First-principles data

Formula & Case & Functional & Remark & Result \\
\hline
bare hexagonal La2O3(0001) & ordered monolayer of the sulfonic acid C6H6O3S (R-SO3H → RSO3* + H*, R = phenyl, H* on a surface anion), 4.99 molecules per nm², 2 per cell & rev-vdW-DF2 & this kind of calculation missed its lab check; such changes were mostly too negative; includes a rearrangement of the surface & work function shift ΔΦ on coating (vacuum-level step, excluding band bending) -1.36 eV \\
clean β-Ga2O3 (010) surface & ordered monolayer of the thiol C4H10S (R-SH → RS* + H*, R = butyl, H* on a surface anion), 1.46 molecules per nm², 1 per cell & rev-vdW-DF2 & this kind of calculation missed its lab check; such changes were mostly too negative & work function shift ΔΦ on coating (vacuum-level step, excluding band bending) -1.51 eV \\
uncoated wurtzite-phase ZnO (10-10) & ordered monolayer of the sulfonic acid C6H6O3S (R-SO3H → RSO3* + H*, R = phenyl, H* on a surface anion), 3.98 molecules per nm², 2 per cell & optB88-vdW on rev-vdW-DF2 geometries & this kind of calculation missed its lab check; such changes were mostly too negative & work function shift ΔΦ on coating (vacuum-level step, excluding band bending) -0.80 eV \\
hydroxylated rutile SnO2(110), with 4.7 terminal OH and 4.7 bridging OH per nm² & ordered monolayer of the aminosilane C22H49NSi (O-H* + R-SiMe2(NMe2) → O-SiMe2R* + HNMe2, R = octadecyl), 2.33 molecules per nm², 1 per cell & rev-vdW-DF2 & this kind of calculation missed its lab check; sensitive to the slab's thickness; such changes were mostly too negative & work function shift ΔΦ on coating (vacuum-level step, excluding band bending) -0.22 eV \\
pristine TiN(100) & ordered monolayer of the thiol C7H8S (R-SH → RS* + ½ H2, R = benzyl), 3.2 molecules per nm², 2 per cell & BEEF-vdW on rev-vdW-DF2 geometries & this kind of calculation missed its lab check; such changes were mostly too negative & work-function modification Δϕ due to the coating 1.08 eV \\
bare Al(111) substrate & ordered monolayer of the phosphonic acid C11H25O4P (R-PO(OH)2 → RPO3H* + ½ H2, R = 11-hydroxyundecyl), 4.15 molecules per nm², 2 per cell & optB88-vdW on rev-vdW-DF2 geometries & this kind of calculation missed its lab check; such changes were mostly too negative; noisy by about 0.05 eV; a thicker slab binds a little more weakly & work-function modification Δϕ due to the coating -1.83 eV \\
bare Ir(111) substrate & ordered monolayer of the alkyne C8H6 (R-C≡CH → RCC* + ½ H2, R = phenyl), 3.93 molecules per nm², 2 per cell & optB88-vdW on rev-vdW-DF2 geometries & this kind of calculation missed its lab check; such changes were mostly too negative; noisy by about 0.05 eV & work-function modification Δϕ due to the coating -2.27 eV \\
Ge(100)-(2×1), with one H on each dimer atom & ordered monolayer of the alkene C13H26O (Ge-H* + R-CH=CH2 → Ge-CH2CH2R*, R = 11-hydroxyundecyl), 3.13 molecules per nm², 1 per cell & r²SCAN+rVV10 on rev-vdW-DF2 geometries & this kind of calculation missed its lab check; such changes were mostly too negative & work function shift ΔΦ on coating (vacuum-level step, excluding band bending) -0.23 eV \\